Calculations on a-C₀.₅₁Si₀.₃₁H₀.₁₈ (2.512 g/cc) with r2SCAN+rVV10 (remark: a learned potential made the glass; this method failed its lab check; its conductivities tend to be low) yield a κ at 300 K in the Allen-Feldman model of 1.08 W m⁻¹ K⁻¹ and a thermal diffusivity α at 300 K of 0.542 mm²/s.